Computed values

| Crystal | Symmetry | System | Theory | Remark | Result | observed |
|---|---|---|---|---|---|---|
| TaHf$_3$C$_2$N$_2$ | Cmmm, orthorhombic | - | PET-OMat-S (machine-learned potential) | - | shear modulus (Hill average) 171.3 GPa; Young's modulus (Hill average) 422.5 GPa; Poisson's ratio (Hill average) 0.234; longitudinal speed of sound in a polycrystal 6.036 km/s; transverse speed of sound in a polycrystal 3.559 km/s; elastic Debye temperature 515.8 K | - |
| calcium platinum manganese silicide CaPtMnSi$_2$ | I$\bar{4}$m2, tetragonal | - | HSE06 | - | net magnetic moment 0.76 μB per atom | - |
| Ir-Rh-Zn compound IrRh$_2$Zn | I$\bar{4}$m2, tetragonal | - | r2SCAN | - | volume 13.7 Å³ per atom | - |
| lithium sulfide LiS | P$\bar{1}$, triclinic | with the lattice vectors of LiSe | HSE06 | - | mean distance to the nearest neighbour 2.328 Å; mean distance from the S site to its 7 nearest neighbours 2.696 Å | - |
| AlCd$_2$NaSe$_3$S | Cm, monoclinic | - | PBEsol | doubtful | hole mass (harmonic mean over directions) 0.693 m_e | - |
| V-Pt-Zn compound V$_6$PtZn | Pm$\bar{3}$, cubic | - | r²SCAN+D3(BJ) | - | volume 13.2 Å³ per atom | - |
| TlPF$_6$ | R$\bar{3}$m, rhombohedral | - | r2SCAN | without LO-TO splitting | highest zone-center phonon frequency 797 cm⁻¹ | - |
| Mo-Cu compound Mo$_4$Cu | P$\bar{1}$, triclinic | - | PBEsol | - | density of states within about 0.4 eV of the Fermi level 0.877 states/eV per atom; highest zone-centre vibration of the computed cell 242.4 cm⁻¹ | - |
| potassium gallium tin sulfide KGaSnS$_4$ | I$\bar{4}$, tetragonal | - | HSE06 | - | calculated band gap 3.54 eV | KGaSnS4 (cubic, Pa-3): band gap = 2.1 eV |
| L12 PtFe$_3$ | Pm$\bar{3}$m, cubic | (110) biaxial strain, ε = +1.2% | PBEsol | - | density of states within about 0.2 eV of the Fermi level 1.167 states/eV per atom; mean Fermi velocity 3.063 10⁵ m/s; spin polarisation near the Fermi level -41.69 %; largest spin moment on one atom 2.670 μB; energy relative to the unstrained cell 3.192 meV/atom; mean in-plane stress, positive in tension 3.400 GPa | unstrained PtFe3 (ordered fcc, Pm-3m): ordered moment = 2.7 μB (for Fe) |
| CaY2SnN | P4/mmm | - | PBEsol | - | bulk modulus 85 GPa | - |
| Ta-Pd-Ni compound TaPd$_2$Ni | P4/mmm, tetragonal | (001) biaxial strain, ε = -1.2% | PET-OMat-S (machine-learned potential) | - | lowest optical phonon at the zone centre (negative if imaginary) 89.16 cm⁻¹ | - |
| Ge$_3$S$_3$SeTe$_2$ | P31m, trigonal | - | HSE06+D3(BJ) | - | density of states within about 0.2 eV of the Fermi level 0.318 states/eV per atom | - |
| InGa3Sb3As | P3m1 | - | PET-OMat-S (machine-learned potential) | - | formation energy -0.13 eV per atom | - |
| Y-Cd-Cu compound Y$_2$CdCu | P4/mmm, tetragonal | - | LDA | - | density of states within about 0.2 eV of the Fermi level 0.971 states/eV per atom; mean Fermi velocity 2.569 10⁵ m/s | - |
| GaAlAsSb | Pmm2 | -0.8% biaxial strain in the (001) plane | LDA | - | energy relative to the unstrained cell 1.083 meV/atom; mean in-plane stress, positive in tension -0.819 GPa | - |
| Sn$_2$Ge$_3$SeTe$_4$ | R3m, rhombohedral | - | rVV10 | - | formation energy -0.22 eV per atom | - |
| niobium ruthenium silicide NbRuSi | P$\bar{6}$m2, hexagonal | - | BLYP | - | volume 15.7 Å³ per atom | - |
| AlB$_4$N$_4$P | R3m, rhombohedral | strained +3.6% in shear between [11$\bar{2}$0] and [1$\bar{1}$00] | PBEsol | - | density of states within about 0.2 eV of the Fermi level 0.049 states/eV per atom; energy relative to the unstrained cell 5.225 meV/atom; shear stress 6.129 GPa | - |
| indium gallium arsenide InGa$_5$As$_6$ | P3m1, trigonal | - | GFN1-xTB (tight binding) | - | bulk modulus 59 GPa | - |
| cesium rubidium copper oxide CsRb$_3$Cu$_2$O$_4$ | Amm2, orthorhombic | - | SevenNet-l3i5 (machine-learned potential) | - | lowest optical phonon at the zone centre (negative if imaginary) 47.78 cm⁻¹ | - |
| barium tin sulfide BaSnS$_2$ | Pm, monoclinic | - | r2SCAN | - | hole mass (harmonic mean over directions) 0.382 m_e | - |
| magnesium cadmium telluride MgCdTe$_2$ | R3m, rhombohedral | uniaxial [0001] strain of -2% | LDA | - | calculated smallest direct gap 1.057 eV | - |
| MgSn$_4$Se$_2$Te$_3$ | R3m, rhombohedral | with the lattice vectors of Pb$_4$MgSe$_2$Te$_3$ | MACE-MPA-0 (machine-learned potential) | - | lowest optical phonon at the zone centre (negative if imaginary) 13.31 cm⁻¹ | - |
| barium strontium silver germanide BaSrAgGe | R3m, rhombohedral | - | optB88-vdW | - | density of states within about 0.2 eV of the Fermi level 0.920 states/eV per atom; mean Fermi velocity 2.307 10⁵ m/s | - |
| Cd$_3$MgSeTe$_3$ | Amm2, orthorhombic | - | PBEsol | - | hole mass (harmonic mean over directions) 0.217 m_e; shear modulus (Hill average) 13.71 GPa; Young's modulus (Hill average) 37.12 GPa; Poisson's ratio (Hill average) 0.354; longitudinal speed of sound in a polycrystal 3.389 km/s; transverse speed of sound in a polycrystal 1.613 km/s | - |
| iron thallium germanide Fe$_6$TlGe | P4/mmm, tetragonal | - | r2SCAN | - | density 9.579 g/cm³; mean distance to the nearest neighbour 2.591 Å; lattice constant a 3.808 Å; lattice constant c 7.316 Å; mean distance from the Tl site to its 12 nearest neighbours 2.715 Å | - |
| trigonal silver fulminate (AgNCO) | R-3 | - | PBEsol | - | static dielectric constant 6.8 | - |
| gallium telluride GaTe | R$\bar{3}$m, rhombohedral | uniaxial [11$\bar{2}$0] strain of -0.75% | r²SCAN+D3(BJ) | - | energy relative to the unstrained cell 0.386 meV/atom; uniaxial stress, positive in tension -0.545 GPa | - |
| Zn$_7$S$_6$Te | Imm2, orthorhombic | - | HSE06 | - | highest zone-centre vibration of the computed cell 334.3 cm⁻¹ | - |
| SnGeSTe | Cm, monoclinic | - | r2SCAN | - | calculated band gap 0.38 eV | - |
| SnGe$_3$Si$_6$ | R3m, rhombohedral | (0001) biaxial strain, ε = +2.4% | r2SCAN | - | calculated smallest direct gap 0.212 eV | - |